{"formula": "ordered Hf0.5Ti0.5S0.5Se1.5", "sg": "#156", "case": "at 1.5 GPa", "xc": "r2SCAN+rVV10", "lowest ω_opt(Γ) (< 0 if imaginary) [cm^-1]": 31.12}
{"formula": "CaAgMgSi2", "sg": "I-4m2", "xc": "PET-MAD-S 1.6 (machine-learned potential)", "lowest ω_opt(Γ) (< 0 if imaginary) [cm^-1]": 102.7}
{"formula": "VAlO4", "sg": "#13", "xc": "SevenNet-l3i5 (machine-learned potential)", "lowest ω_opt(Γ) (< 0 if imaginary) [cm^-1]": 133.6}
{"formula": "YK2O6I", "sg": "#225", "case": "(001) biaxial strain, ε = +1%", "xc": "DFT (PBEsol)", "lowest ω_opt(Γ) (< 0 if imaginary) [cm^-1]": 99.27}
{"formula": "ordered Cs1.5Rb0.5AuAs0.5P0.5", "sg": "#6", "case": "cell parameters taken from Cs3KAu2AsP", "xc": "DFT (r2SCAN)", "lowest ω_opt(Γ) (< 0 if imaginary) [cm^-1]": 35.05}
{"formula": "Nb2P3", "sg": "#187", "xc": "MACE-MPA-0 (machine-learned potential)", "lowest ω_opt(Γ) (< 0 if imaginary) [cm^-1]": 108.6}
{"formula": "Ta2ZnO6", "sg": "#44", "xc": "MACE-MPA-0 (machine-learned potential)", "lowest ω_opt(Γ) (< 0 if imaginary) [cm^-1]": 74.29}
{"formula": "AlRu3Ti2", "sg": "#123", "case": "+3.6% biaxial strain parallel to (001), zero out-of-plane strain", "xc": "SevenNet-l3i5 (machine-learned potential)", "lowest ω_opt(Γ) (< 0 if imaginary) [cm^-1]": 88.95}
{"formula": "GaHg3Sr", "sg": "#107", "case": "-0.75% uniaxial deformation along [100]", "xc": "DFT (r2SCAN)", "lowest ω_opt(Γ) (< 0 if imaginary) [cm^-1]": 23.72}
{"formula": "FeB-type HfSi", "sg": "#62", "xc": "PET-OMAD-S (machine-learned potential)", "lowest ω_opt(Γ) (< 0 if imaginary) [cm^-1]": 108.8}
{"formula": "CaKRbH4", "sg": "#107", "case": "shear strain of +5.4% between the [001] and [100] directions", "xc": "DFT (PBEsol)", "lowest ω_opt(Γ) (< 0 if imaginary) [cm^-1]": 64.50, "mean high-frequency relative permittivity": 3.075, "long-wavelength refractive index n∞ averaged over polarisation directions": 1.754}
{"formula": "MnGaO3", "sg": "P63/mmc", "case": "on the lattice of NiGaO3", "xc": "DFT (PBEsol)", "lowest ω_opt(Γ) (< 0 if imaginary) [cm^-1]": 89.65}
{"formula": "Mg4RbSb3", "sg": "#123", "case": "at 4 GPa", "xc": "vdW-DF2", "lowest ω_opt(Γ) (< 0 if imaginary) [cm^-1]": 58.69}
{"formula": "ordered AgIn0.5Ga0.5F3", "sg": "#12", "case": "cell parameters taken from Ag2AuGaF6", "xc": "DFT (PBEsol)", "lowest ω_opt(Γ) (< 0 if imaginary) [cm^-1]": -30.92}
{"formula": "Ti2CSi MAX phase", "case": "(0001) biaxial strain, ε = +1.5%", "xc": "PET-MAD-S 1.6 (machine-learned potential)", "lowest ω_opt(Γ) (< 0 if imaginary) [cm^-1]": 122.1}
{"formula": "InMn2Hf3", "sg": "#65", "xc": "DFT (PBEsol)", "lowest ω_opt(Γ) (< 0 if imaginary) [cm^-1]": 51.08}
{"formula": "Al2CuLiSe4", "sg": "#82", "xc": "DFT (PBEsol)", "lowest ω_opt(Γ) (< 0 if imaginary) [cm^-1]": 63.94, "mean high-frequency relative permittivity": 6.573, "long-wavelength refractive index n∞ averaged over polarisation directions": 2.564, "linear birefringence (e-ray index minus o-ray index)": -0.013}
{"formula": "kesterite ZnCu2GeS4", "xc": "DFT (r2SCAN)", "lowest ω_opt(Γ) (< 0 if imaginary) [cm^-1]": 80.74}
{"formula": "α-Ti", "case": "shear strain of +1.5% between the [11-20] and [1-100] directions", "xc": "DFT-LDA", "lowest ω_opt(Γ) (< 0 if imaginary) [cm^-1]": 110.5}
{"formula": "Cd2SrRb2S4", "sg": "#12", "case": "(001) biaxial strain, ε = +1%", "xc": "DFT (PBEsol)", "lowest ω_opt(Γ) (< 0 if imaginary) [cm^-1]": 44.28, "mean high-frequency relative permittivity": 4.557, "long-wavelength refractive index n∞ averaged over polarisation directions": 2.135}
{"formula": "L10 IrNb", "case": "(110) biaxial strain, ε = -0.8%", "xc": "N12", "lowest ω_opt(Γ) (< 0 if imaginary) [cm^-1]": 145.5}
{"formula": "BiInSr", "sg": "#156", "xc": "WC", "lowest ω_opt(Γ) (< 0 if imaginary) [cm^-1]": 93.61}
{"formula": "15R-SiC", "xc": "revPBE0", "lowest ω_opt(Γ) (< 0 if imaginary) [cm^-1]": 169.7}
{"formula": "ordered Cd0.8Hg0.2S0.8Te0.2", "sg": "#44", "case": "(001) biaxial strain, ε = -1%", "xc": "Stillinger-Weber (force field)", "lowest ω_opt(Γ) (< 0 if imaginary) [cm^-1]": 50.13}